{"formula": "silanol-terminated SiO₂(101) in the α-cristobalite structure, α_OH = 4.9 OH/nm² (single silanols only)", "case": "reaction OH* + MeSO3H → O3SMe* + H2O (surface group's replacement), 1.63 nm² cell", "xc": "RPBE//r2SCAN+rVV10", "remark": "not checked against measurements", "E_a (relative to the adsorbed state) [eV]": 1.31, "apparent activation energy (TS relative to the separated reactants) [eV]": 0.83, "ΔE‡_rev (adsorbed products) [eV]": 0.99}
{"formula": "otherwise clean Si₀.₅Ge₀.₅(001) 2×1 surface", "case": "reaction H* + H* → H2(g) (recombinative desorption) at the two atoms of one dimer (Si-H and Si-H), 2.46 nm² cell", "xc": "rev-vdW-DF2//r2SCAN+rVV10", "remark": "r2SCAN+rVV10 missed its lab check on barriers; one random arrangement of the alloy", "activation energy [eV]": 2.29, "ΔE‡_rev (adsorbed products) [eV]": 0.63}
{"formula": "mono-Cl-terminated Si(100)-(2×1) (one Cl bonded to each dimer atom)", "case": "etch step (*Si)SiCl3 + HCl(g) → *SiH + SiCl4(g) (HCl breaking the last Si-Si back bond; once the site has reacted with 2 Cl2; Ge in place of one of the site's Si neighbours), 1.18 nm² cell", "xc": "r2SCAN+rVV10", "remark": "this method missed its lab check on barriers; a barrierless path may exist; a higher saddle may lie on the way; a lower path may exist; includes the strain of a crowded layer; other bonds change too; the saddle covers only a later part of the step", "activation energy from the initial state [eV]": 1.35, "energy of the transition state relative to the isolated reactants [eV]": -0.08}
{"formula": "a-Si₃N₄ slab terminated by NH₂ (4.3 nm⁻²) and NH (4.3 nm⁻²)", "case": "reaction N-H* + MoCp2H2 → N-MoH2(C5H5)* + CpH (MoCp2H2 = bis(cyclopentadienyl)dihydridomolybdenum), 1.16 nm² cell", "xc": "r2SCAN+rVV10", "remark": "this method missed its lab check on barriers; its edge-sharing tetrahedra may be unusually reactive; one patch of a glass that a learned potential made; the slab has a lower form", "activation energy E_a referenced to the adsorbed state [eV]": 2.27, "apparent barrier (transition state vs. separated reactants) [eV]": 1.40}
{"formula": "amorphous TiO₂ with 4.1×10¹⁴ OH/cm²", "case": "reaction Mo(NtBu)2(NMe2)2 → Mo(NtBu)2(NMe2)* + NMe2* (Mo(NtBu)2(NMe2)2 = bis(tert-butylimido)bis(dimethylamido)molybdenum), 1.46 nm² cell", "xc": "r2SCAN+rVV10", "remark": "this method missed its lab check on barriers; a higher saddle may lie on the way; a lower path may exist; one patch of a glass that a learned potential made; the saddle covers only part of the step; the saddle may be that of another motion", "activation energy E_a referenced to the adsorbed state [eV]": 0.39, "apparent barrier (transition state vs. separated reactants) [eV]": -1.48}
{"formula": "bare amorphous Al2O3", "case": "ligand transfer O* + SO2Cl2 → O-SO2Cl* + Cl*, which hands Cl to a top Al atom (originally bonded to 3 O), 1.11 nm² cell", "xc": "RPBE//r2SCAN+rVV10", "remark": "not checked against measurements; a higher saddle may lie on the way; one patch of a glass that a learned potential made", "activation energy E_a, referenced to the adsorbed state [eV]": 0.32, "energy of the transition state relative to the isolated reactants [eV]": 0.51, "reverse barrier [eV]": 2.14, "E_a,overall (largest rise from any state to a later one) [eV]": 0.51}
{"formula": "amorphous HfO₂ with 6.7×10¹⁴ OH/cm²", "case": "reaction O-H* + Hf(NO3)4 → O-Hf(NO3)3* + HNO3, 1.19 nm² cell", "xc": "optB88-vdW//r2SCAN+rVV10", "remark": "r2SCAN+rVV10 missed its lab check on barriers; a lower, reacted state exists; one patch of a glass that a learned potential made", "activation energy E_a referenced to the adsorbed state [eV]": 0.86}
{"formula": "Cl-covered Ge(111)", "case": "reaction SiH4(g) + Cl* → SiH3* + HCl(g) (exchange with a surface group; the two bonds swap partners) at a surface Ge atom, 1.25 nm² cell", "xc": "RPBE//r2SCAN+rVV10", "remark": "not checked against measurements", "E_a (relative to the adsorbed state) [eV]": 3.11, "apparent activation energy (TS relative to the separated reactants) [eV]": 3.17, "ΔE‡_rev (adsorbed products) [eV]": 2.86, "overall reaction barrier, maximum energy rise from any state to a subsequent state, including product desorption [eV]": 3.17}
{"formula": "otherwise clean Si₀.₇₅Ge₀.₂₅(001)-(2×1) coherently strained to Si (−1.0% strain)", "case": "reaction H* + H* → H2(g) (recombinative desorption) at neighbouring atoms of two dimers in one row (Si-H and Si-H), 2.36 nm² cell", "xc": "RPBE//r2SCAN+rVV10", "remark": "r2SCAN+rVV10 missed its lab check on barriers; one random arrangement of the alloy", "activation energy [eV]": 1.76, "ΔE‡_rev (adsorbed products) [eV]": 0.38}
{"formula": "clean TiN(100)", "case": "reaction Ru(EtCp)(dmpd) → Ru(dmpd)* + EtCp* (Ru(EtCp)(dmpd) = (2,4-dimethylpentadienyl)(ethylcyclopentadienyl)ruthenium) at a full inhibitor layer of butanethiol (bound by BuSH → C4H9S* + ½ H2; 5.6 per nm²), less one molecule per cell,, 1.78 nm² cell", "xc": "optB88-vdW//r2SCAN+rVV10", "remark": "not checked against measurements; from a constrained structure, not a true saddle; its electronic state is in doubt; the reference layer relaxed to a lower form", "activation energy E_a referenced to the adsorbed state [eV]": 6.51}
{"formula": "H-covered 4H-SiC(000-1) with bilayer steps, apart from the reacting sites", "case": "reaction CH3* + H* → CH2* + H2(g) (elimination from an adsorbed fragment; the group's H leaves with the other site's H, and its C atom bonds to that site) at two neighbouring atoms of a step's edge (Si-CH3 and Si-H), 2.62 nm² cell", "xc": "HSE06-D3(BJ)//r2SCAN+rVV10", "remark": "not checked against measurements", "activation energy [eV]": 4.02, "ΔE‡_rev (adsorbed products) [eV]": 1.27}